DFT results

P in place of one Rh atom 0.8 Å below the Si-terminated MnP-type RhSi(011) surface, axes b < a < c, P relaxes off the site / rev-vdW-DF2 (remark: metastable, as the impurity lies lower away from the site) / height of P relative to the top atomic plane of the clean surface 0.71 Å / off-site relaxation distance of phosphorus 1.73 Å / P–Si nearest-neighbour distance 2.28 Å / P–Rh nearest-neighbour distance 2.36 Å / net charge on phosphorus (Bader partitioning) -0.80 e / maximum relaxation distance of any host atom 1.01 Å
single P-for-Ni substitution 3.3 Å under the mixed Ni–Si termination of NiSi(010), indexed with b < a < c / rev-vdW-DF2 / height of P relative to the top atomic plane of the clean surface -3.21 Å / off-site relaxation distance of phosphorus 0.40 Å / P–Si nearest-neighbour distance 2.29 Å / P–Ni nearest-neighbour distance 2.51 Å / net charge on phosphorus (Bader partitioning) -1.07 e / maximum relaxation distance of any host atom 0.39 Å
P/Ru(0001), P coverage 1.7 atoms/nm², lowest-energy site / rev-vdW-DF2 / height of P relative to the top atomic plane of the clean surface 1.66 Å / P–Ru nearest-neighbour distance 2.31 Å / net charge on phosphorus (Bader partitioning) -0.09 e
Si-terminated CoSi2(111) slab with one P atom substituted for Si in its uppermost atomic plane / rev-vdW-DF2 / height of P relative to the top atomic plane of the clean surface -0.01 Å / off-site relaxation distance of phosphorus 0.01 Å / P–Co nearest-neighbour distance 2.24 Å / P–Si nearest-neighbour distance 2.64 Å / net charge on phosphorus (Bader partitioning) -0.28 e / maximum relaxation distance of any host atom 0.05 Å
P_Ta defect at a depth of 3.7 Å in N-terminated ε-TaN(10-11) / rev-vdW-DF2 (remark: metastable, as a structure with a displaced host atom lies lower) / height of P relative to the top atomic plane of the clean surface -3.35 Å / off-site relaxation distance of phosphorus 0.57 Å / P–N nearest-neighbour distance 1.80 Å / net charge on phosphorus (Bader partitioning) 0.99 e / maximum relaxation distance of any host atom 0.11 Å
Mo(111) with one top-layer Mo atom replaced by P / rev-vdW-DF2 / height of P relative to the top atomic plane of the clean surface -0.08 Å / off-site relaxation distance of phosphorus 0.08 Å / P–Mo nearest-neighbour distance 2.46 Å / net charge on phosphorus (Bader partitioning) -0.83 e / maximum relaxation distance of any host atom 0.09 Å
Rh(111) with one top-layer Rh atom replaced by P / rev-vdW-DF2 / height of P relative to the top atomic plane of the clean surface -0.21 Å / off-site relaxation distance of phosphorus 0.21 Å / P–Rh nearest-neighbour distance 2.48 Å / net charge on phosphorus (Bader partitioning) -0.07 e / maximum relaxation distance of any host atom 0.10 Å
P in place of one Mo atom 4.1 Å below the Si-terminated Mo3Si(110) surface / rev-vdW-DF2 / height of P relative to the top atomic plane of the clean surface -4.07 Å / off-site relaxation distance of phosphorus 0.58 Å / P–Mo nearest-neighbour distance 2.35 Å / P–Si nearest-neighbour distance 2.42 Å / net charge on phosphorus (Bader partitioning) -0.79 e / maximum relaxation distance of any host atom 0.23 Å
P_Ta in TaSi2(10-12) (Si-terminated, site depth 4.2 Å), P displaced from the lattice site after relaxation / rev-vdW-DF2 (remark: metastable, as a structure with a displaced host atom lies lower) / height of P relative to the top atomic plane of the clean surface -3.84 Å / off-site relaxation distance of phosphorus 0.87 Å / P–Si nearest-neighbour distance 2.33 Å / P–Ta nearest-neighbour distance 2.59 Å / net charge on phosphorus (Bader partitioning) -0.91 e / maximum relaxation distance of any host atom 0.37 Å
P in place of one Si atom 4.5 Å below the Si-terminated hexagonal MoSi2(10-11) surface / rev-vdW-DF2 / height of P relative to the top atomic plane of the clean surface -4.53 Å / off-site relaxation distance of phosphorus 0.01 Å / P–Mo nearest-neighbour distance 2.55 Å / P–Si nearest-neighbour distance 2.60 Å / net charge on phosphorus (Bader partitioning) -0.71 e / maximum relaxation distance of any host atom 0.06 Å
P in place of one Al atom 5.7 Å below the Al-terminated NiAl(100) surface / rev-vdW-DF2 (remark: run without spin, though it may be magnetic) / height of P relative to the top atomic plane of the clean surface -5.75 Å / off-site relaxation distance of phosphorus 0.02 Å / P–Ni nearest-neighbour distance 2.37 Å / P–Al nearest-neighbour distance 2.85 Å / net charge on phosphorus (Bader partitioning) -0.44 e / maximum relaxation distance of any host atom 0.13 Å
single phosphorus atom substituted into the palladium lattice 3.9 Å beneath the (100) face / rev-vdW-DF2 / height of P relative to the top atomic plane of the clean surface -3.34 Å / off-site relaxation distance of phosphorus 0.55 Å / P–Pd nearest-neighbour distance 2.39 Å / net charge on phosphorus (Bader partitioning) 0.20 e / maximum relaxation distance of any host atom 0.10 Å